First-principles data

crystal  symmetry  case  theory  remark  result
ordered NaAgGa0.25Al1.75O4  P1, #1  Be substituting for Al (Be_Al)  r2SCAN, against HSE06's band edges  -  deepest defect transition level, from the nearer of the VBM and CBM 1.55 eV; acceptor level above the VBM 1.55 eV
Al32AsP31  P-43m, #215  -  r²SCAN  -  net magnetic moment μ 0.0 μB/atom
Ti2W4CdBi2  I4/mmm, #139  -  r²SCAN  -  cell volume per atom 20 Å3/atom
Zr11N15  C2/m, #12  -  r²SCAN  -  formation energy per atom -1.7 eV per atom
Ho2Ni2Pb(041) surface  Cmmm, #65  non-spin-polarized  r²SCAN  -  γ_surf 1.1 J m⁻²
NaSr23MnW7N32  Cm, #8  -  r2SCANh  -  calculated band gap 2.0 eV
TlBi12O20  I23  -  r²SCAN  with most of the surface rearranged  Wulff-averaged surface energy 0.41 J m⁻²; Wulff shape flatness 1; elongation ratio of the Wulff shape 1; Wulff shape sphericity Ψ 0.94; energy of formation of a 5 nm nanocrystal -1.145 eV per atom
Mg13Cu15Be5  Cm, #8  -  r²SCAN  -  net magnetic moment μ 0.0 μB/atom
AlTi3N4  Pm-3m  -  r²SCAN  -  bulk modulus B 287 GPa
Y2Tc2O7  Fd-3m, #227  -  r²SCAN  -  D_calc 6.04 g/cm3; formation energy ΔEcp relative to the most competing phases -30 meV/atom; cohesion energy 6.44 eV per atom
CuRe8Te8Se8Cl31  P1, #1  -  HSE06+D3  -  cell volume per atom 26 Å3/atom
GeSi2  C2221, #20  -  QSGW with the vertex  -  fundamental gap from vertex-corrected quasiparticle self-consistent GW 2.25 eV; smallest direct gap in vertex-corrected quasiparticle self-consistent GW 2.69 eV
chromium diselenide (CrSe2)  Fd-3m, #227  -  r2SCAN+rVV10, for its lowest face  -  E_surf 0.58 J m⁻²; work function 5.68 eV
SLAO (SrLaAlO4)  C2/m, #12  -  r²SCAN  -  net magnetic moment μ 0.0 μB/atom
Ca26GeS27(100) surface  Fm-3m, #225  -  r²SCAN  -  ionization energy 4.7 eV
BaNiGaO  P4/nmm, #129  -  r²SCAN  -  cell volume per atom 18 Å3/atom
PrOI  P4/nmm  -  HSE  4f levels left out  calculated band gap 4.7 eV
AgCu3O4  P-6m2, #187  -  r²SCAN  -  cell volume per atom 11 Å3/atom
Na2MoO2F4·H2O  P212121  -  r2SCAN+rVV10  -  modulus of rigidity (G) 14 GPa; tensile modulus 36 GPa
Na6BiNb5F36  P1  -  G0W0@r2SCAN  -  calculated Eg^QP (G₀W₀) 7.36 eV
Li2BeGeSe4  Pmn21  -  r2SCAN+rVV10  -  modulus of rigidity (G) 19 GPa; tensile modulus 50 GPa
KHg2  P6/mmm  -  r²SCAN  -  bulk modulus B 14 GPa
magnesium pyrosulfate (MgS2O7)  P1, #1  -  r²SCAN  -  D_calc 2.61 g/cm3; formation energy ΔEcp relative to the most competing phases 16 meV/atom; cohesion energy 4.53 eV per atom
ZrSn2O4  P21/c, #14  -  r2SCAN+rVV10  -  net magnetic moment μ 0.0 μB/atom